First-principles data

orthorhombic In2AgCuS4 [Ama2, #40] by DFT-PBEsol -> average distance from Cu to its 4 nearest neighbors 2.292 Å